First-principles data

LAK on r2SCAN geometries gives an O atom (bonded to 2 Ga and 1 Zn at 1.83 to 2.06 Å) in amorphous InGaZnO4 of low density (5.53 g/cm³) (defect-free, quenched sample 8) (remark: such values missed their lab check; a learned potential made the glass) a ¹⁷O C_Q of 4.56 MHz.